Computed values

At the DFT-PBEsol level, polar orthorhombic (Pca21) Hf0.25Zr0.75O2 with uncompensated vacancies on 6.25% of the O sites (stress-free, one quasi-random Zr24Hf8O60 cell, uniform polarization reversal with oxygen crossing the cation planes, through Pbcm) (remark: not checked against measurements) shows a transition-state energy for polarization switching, relative to the initial polar state of 107.7 meV per formula unit, a ΔE(reversed − initial), same dopant site occupancy of 11.3 meV per formula unit and a Ps = ΔP/2 along the c axis of 62.5 μC/cm2.

At the DFT-r2SCAN level, polar orthorhombic (Pca21) ZrO2 with Mn on 3.12% of the cation sites and compensating vacancies on 1.56% of the O sites (stress-free, one quasi-random Zr31MnO63 cell, uniform polarization reversal with oxygen crossing the cation planes, through Pbcm) (remark: not checked against measurements) shows a transition-state energy for polarization switching, relative to the initial polar state of 137.3 meV per formula unit, a ΔE(reversed − initial), same dopant site occupancy of 0.0 meV per formula unit and a Ps = ΔP/2 along the c axis of 66.6 μC/cm2.

At the DFT-PBEsol level, wurtzite Al0.75Sc0.25N with Hf on 6.25% of the cation sites and compensating vacancies on 2.08% of the cation sites (stress-free, one quasi-random Al32Sc12Hf3N48 cell, uniform polarization reversal through the layered hexagonal structure) (remark: not checked against measurements) shows a transition-state energy for polarization switching, relative to the initial polar state of 55.4 meV per formula unit, a ΔE(reversed − initial), same dopant site occupancy of 8.4 meV per formula unit and a Ps = ΔP/2 along the c axis of 99.2 μC/cm2.

According to DFT-r2SCAN, polar orthorhombic (Pca21) ZrO2 with Y on 6.25% of the cation sites and Ta on 6.25% of the cation sites ((001) film at -2% biaxial strain, one quasi-random Zr28Y2Ta2O64 cell, uniform polarization reversal with oxygen crossing the cation planes, through Pbcm) (remark: not checked against measurements) has a transition-state energy for polarization switching, relative to the initial polar state of 124.8 meV per formula unit, a ΔE(reversed − initial), same dopant site occupancy of -0.3 meV per formula unit and a Ps = ΔP/2 along the c axis of 66.0 μC/cm2.

At the r2SCAN+rVV10 level, HfO2 in space group Pca2₁ (No. 29) ((101) film, -1% biaxial strain, homogeneous switching via the tetragonal phase) (remark: not checked against measurements) shows a transition-state energy for polarization switching, relative to the initial polar state of 90.7 meV per formula unit, a Ps = ΔP/2 along the c axis of 56.1 μC/cm2 and a projection of the spontaneous electric polarisation onto the film normal of 40.7 μC/cm2.

According to r2SCAN+rVV10, polar orthorhombic (Pca21) Hf0.75Zr0.25O2 (stress-free, one quasi-random Hf24Zr8O64 cell, lowest unconstrained path found for polarization reversal in 32 formula units) (remark: not checked against measurements) has a transition-state energy for polarization switching, relative to the initial polar state of 58.7 meV per formula unit.

At the DFT (LDA) level, ZrO2 (polar orthorhombic, Pca2_1) with Ce on 6.25% of cation sites, dopants filling adjacent cation planes in turn, the planes perpendicular to the orthorhombic c axis of the polar phase (zero stress, Zr30Ce2O64 supercell, lowest-energy unconstrained polarization switching path found for 32 formula units) (remark: not checked against measurements; its saddle is one of uniform reversal) shows a transition-state energy for polarization switching, relative to the initial polar state of 20.9 meV per formula unit.

At the HSE06 on r2SCAN+rVV10 geometries level, wurtzite ZnO with Cd on 4.17% of the cation sites (stress-free, one quasi-random Zn46Cd2O48 cell, lowest unconstrained path found for polarization reversal in 48 formula units) (remark: not checked against measurements) shows a transition-state energy for polarization switching, relative to the initial polar state of 51.7 meV per formula unit.

According to DFT (LDA), Hf0.5Zr0.5O2:Ge (Pca2₁, Ge on 6.25% of cation sites) ((111) film under 0% biaxial strain, one quasirandom Hf15Zr15Ge2O64 supercell, lowest of the unconstrained polarization-reversal paths found, 32 f.u. reversed) (remark: not checked against measurements; the saddle is unconfirmed) has a transition-state energy for polarization switching, relative to the initial polar state of 17.5 meV per formula unit.

According to DFT-r2SCAN, Hf0.5Zr0.5O2:Ti (Pca2₁, Ti on 6.25% of cation sites) ((001) film, 0% biaxial strain, Hf15Zr15Ti2O64 SQS cell, homogeneous polarization switching via the tetragonal phase) (remark: not checked against measurements) has a transition-state energy for polarization switching, relative to the initial polar state of 56.1 meV per formula unit, a ΔE(reversed − initial), same dopant site occupancy of 2.6 meV per formula unit and a Ps = ΔP/2 along the c axis of 50.5 μC/cm2.

At the DFT (LDA) level, Hf0.5Zr0.5O2 in space group Pca2₁ (No. 29) ((001) film, -3% biaxial strain, Hf16Zr16O64 SQS cell, homogeneous polarization switching via the tetragonal phase) (remark: not checked against measurements) shows a transition-state energy for polarization switching, relative to the initial polar state of 57.2 meV per formula unit and a Ps = ΔP/2 along the c axis of 64.9 μC/cm2.

At the DFT-PBEsol level, gallium-doped Hf0.5Zr0.5O2 in the polar Pca2_1 phase, Ga on 6.25% of cation sites with compensating V_O on 1.56% of O sites ((001) epitaxial film, biaxial strain of 0%, alloy modelled by one Hf15Zr15Ga2O63 SQS, spatially uniform switching by oxygen transit through the metal planes, via Pbcm) (remark: not checked against measurements) shows a transition-state energy for polarization switching, relative to the initial polar state of 144.0 meV per formula unit, a ΔE(reversed − initial), same dopant site occupancy of 6.5 meV per formula unit and a Ps = ΔP/2 along the c axis of 70.4 μC/cm2.

According to r2SCAN+rVV10, polar orthorhombic (Pca21) ZrO2 with Gd on 12.5% of the cation sites and Nb on 12.5% of the cation sites (fully relaxed, one Zr24Gd4Nb4O64 SQS, uniform shift-across (SA) switching path through Pbcm, O passing through the cation planes) (remark: not checked against measurements) has a transition-state energy for polarization switching, relative to the initial polar state of 108.9 meV per formula unit, a ΔE(reversed − initial), same dopant site occupancy of 0.9 meV per formula unit and a Ps = ΔP/2 along the c axis of 66.8 μC/cm2.

According to r2SCAN+rVV10, Pca2_1 Hf0.5Zr0.5O2:Sn with 6.25% Sn on the cation sublattice and 1.56% uncompensated O vacancies on the O sublattice (σ = 0, one Hf15Zr15Sn2O63 SQS supercell, coherent polarization reversal with polar/spacer layer exchange) (remark: not checked against measurements; another path to the same state is lower) has a transition-state energy for polarization switching, relative to the initial polar state of 84.1 meV per formula unit.

According to r2SCAN+rVV10, wurtzite ZnO doped with 8.33% Be on the cation sites (zero stress, single Zn44Be4O48 SQS, lowest-energy unconstrained switching path found, 48 f.u. reversed) (remark: not checked against measurements) has a transition-state energy for polarization switching, relative to the initial polar state of 62.6 meV per formula unit.

At the DFT-PBEsol level, wurtzite AlN doped with 16.7% La on the cation sites ((0001) film under +2% biaxial strain, one quasirandom Al40La8N48 supercell, lowest of the unconstrained polarization-reversal paths found, 48 f.u. reversed) (remark: not checked against measurements) shows a transition-state energy for polarization switching, relative to the initial polar state of 34.3 meV per formula unit.

At the DFT (LDA) level, magnesium-doped Hf0.5Zr0.5O2 in the polar Pca2_1 phase, Mg on 3.12% of cation sites with compensating V_O on 1.56% of O sites ((001) epitaxial film, biaxial strain of 0%, alloy modelled by one Zr16Hf15MgO63 SQS, spatially uniform switching by oxygen transit through the metal planes, via Pbcm) (remark: not checked against measurements) shows a transition-state energy for polarization switching, relative to the initial polar state of 146.2 meV per formula unit, a ΔE(reversed − initial), same dopant site occupancy of 0.4 meV per formula unit and a Ps = ΔP/2 along the c axis of 66.0 μC/cm2.

According to DFT (LDA), polar orthorhombic (Pca21) ZrO2 with Sc on 6.25% of the cation sites and compensating vacancies on 1.56% of the O sites ((001) film at +1% biaxial strain, one quasi-random Zr30Sc2O63 cell, uniform polarization reversal through the tetragonal structure) (remark: not checked against measurements) has a transition-state energy for polarization switching, relative to the initial polar state of 31.4 meV per formula unit, a ΔE(reversed − initial), same dopant site occupancy of 4.0 meV per formula unit and a Ps = ΔP/2 along the c axis of 49.5 μC/cm2.

According to DFT-r2SCAN, wurtzite AlN with Zn on 8.33% of the cation sites and V on 4.17% of the cation sites (stress-free, one quasi-random Al42Zn4V2N48 cell, lowest unconstrained path found for polarization reversal in 48 formula units) (remark: not checked against measurements) has a transition-state energy for polarization switching, relative to the initial polar state of 84.4 meV per formula unit.

At the HSE06 on r2SCAN+rVV10 geometries level, ZrO2:Ti (Pca2₁, Ti on 6.25% of cation sites) ((111) film under -1% biaxial strain, one quasirandom Zr30Ti2O64 supercell, lowest of the unconstrained polarization-reversal paths found, 32 f.u. reversed) (remark: not checked against measurements) shows a transition-state energy for polarization switching, relative to the initial polar state of 20.9 meV per formula unit.

At the DFT (LDA) level, wurtzite AlN with Mg on 4.17% of the cation sites and V on 2.08% of the cation sites (stress-free, one quasi-random Al45Mg2VN48 cell, uniform polarization reversal through the layered hexagonal structure) (remark: not checked against measurements) shows a transition-state energy for polarization switching, relative to the initial polar state of 162.7 meV per formula unit, a ΔE(reversed − initial), same dopant site occupancy of 0.8 meV per formula unit and a Ps = ΔP/2 along the c axis of 134.4 μC/cm2.

At the DFT-PBEsol level, HfO2 (polar orthorhombic, Pca2_1) with Ce on 12.5% of cation sites, dopants filling adjacent cation planes in turn, the planes perpendicular to the orthorhombic c axis of the polar phase (zero stress, Hf28Ce4O64 supercell, homogeneous switching with the polar and spacer layers exchanging roles) (remark: not checked against measurements; another path to the same state is lower) shows a transition-state energy for polarization switching, relative to the initial polar state of 70.8 meV per formula unit.

According to HSE06 on r2SCAN+rVV10 geometries, polar orthorhombic HfO2 (space group Pca2_1) with 12.5% of the cations replaced by Al and 6.25% of the anions replaced by F (zero stress, single Hf28Al4O60F4 SQS, lowest-energy unconstrained switching path found, 32 f.u. reversed) (remark: not checked against measurements; a more distorted form of the stress-free polar phase is lower) has a transition-state energy for polarization switching, relative to the initial polar state of 30.2 meV per formula unit.

At the DFT-r2SCAN level, Y,Si-codoped polar orthorhombic (Pca2_1) HfO2 with Y on 6.25% and Si on 3.12% of the cation sites and compensating vacancies on 1.56% of the O sites (σ = 0, one Hf29Y2SiO63 SQS supercell, coherent polarization reversal with polar/spacer layer exchange) (remark: not checked against measurements; includes an atom's hop to another site; another path to the same state is lower) shows a transition-state energy for polarization switching, relative to the initial polar state of 70.4 meV per formula unit.

At the r2SCAN+rVV10 level, wurtzite Al0.75Sc0.25N with Mg on 12.5% of the cation sites and compensating vacancies on 4.17% of the N sites (fully relaxed, one Al30Sc12Mg6N46 SQS, uniform switching through the layered hexagonal (P6_3/mmc) structure) (remark: not checked against measurements) shows a transition-state energy for polarization switching, relative to the initial polar state of 62.0 meV per formula unit and a ΔE(reversed − initial), same dopant site occupancy of 9.5 meV per formula unit.

At the r2SCAN+rVV10 level, ZrO2:Sn (Pca2₁, Sn on 3.12% of cation sites) (zero stress, single Zr31SnO64 SQS, homogeneous polarization switching via the tetragonal phase) (remark: not checked against measurements) shows a transition-state energy for polarization switching, relative to the initial polar state of 40.9 meV per formula unit, a ΔE(reversed − initial), same dopant site occupancy of 0.0 meV per formula unit and a Ps = ΔP/2 along the c axis of 52.7 μC/cm2.

According to HSE06 on r2SCAN+rVV10 geometries, polar orthorhombic Hf0.5Zr0.5O2 (space group Pca2_1) with 12.5% of the cations replaced by Al and 6.25% of the anions replaced by F (zero stress, single Hf14Zr14Al4O60F4 SQS, lowest-energy unconstrained switching path found, 32 f.u. reversed) (remark: not checked against measurements; a more distorted form of the stress-free polar phase is lower) has a transition-state energy for polarization switching, relative to the initial polar state of 39.1 meV per formula unit.

According to DFT-r2SCAN, Al,Si-codoped polar orthorhombic (Pca2_1) HfO2 with Al on 6.25% and Si on 3.12% of the cation sites and compensating vacancies on 1.56% of the O sites (fully relaxed, one Hf29Al2SiO63 SQS, uniform shift-across (SA) switching path through Pbcm, O passing through the cation planes) (remark: not checked against measurements) has a transition-state energy for polarization switching, relative to the initial polar state of 202.2 meV per formula unit, a ΔE(reversed − initial), same dopant site occupancy of 18.1 meV per formula unit and a Ps = ΔP/2 along the c axis of 83.0 μC/cm2.

At the DFT (LDA) level, wurtzite Ga0.75Sc0.25N with Lu on 4.17% of the cation sites (stress-free, one quasi-random Ga34Sc12Lu2N48 cell, uniform polarization reversal through the layered hexagonal structure) (remark: not checked against measurements) shows a transition-state energy for polarization switching, relative to the initial polar state of 222.3 meV per formula unit, a ΔE(reversed − initial), same dopant site occupancy of 3.6 meV per formula unit and a Ps = ΔP/2 along the c axis of 120.4 μC/cm2.

According to HSE06 on r2SCAN+rVV10 geometries, polar orthorhombic HfO2 (space group Pca2_1) with 3.12% of the cations replaced by Al and 1.56% of the anions replaced by F (zero stress, single Hf31AlO63F SQS, lowest-energy unconstrained switching path found, 32 f.u. reversed) (remark: not checked against measurements) has a transition-state energy for polarization switching, relative to the initial polar state of 74.8 meV per formula unit.

At the DFT (LDA) level, gadolinium-doped ZrO2 in the polar Pca2_1 phase, Gd on 6.25% of cation sites with compensating V_O on 1.56% of O sites ((001) film under -1% biaxial strain, one quasirandom Zr30Gd2O63 supercell, lowest of the unconstrained polarization-reversal paths found, 32 f.u. reversed) (remark: not checked against measurements) shows a transition-state energy for polarization switching, relative to the initial polar state of 16.6 meV per formula unit.

According to DFT-PBEsol, polar orthorhombic (Pca21) ZrO2 with Mg on 3.12% of the cation sites and compensating vacancies on 1.56% of the O sites ((001) film at +1% biaxial strain, one quasi-random Zr31MgO63 cell, lowest unconstrained path found for polarization reversal in 32 formula units) (remark: not checked against measurements; the path passes a structure below both polar states; its saddle is one of uniform reversal) has a transition-state energy for polarization switching, relative to the initial polar state of 25.5 meV per formula unit.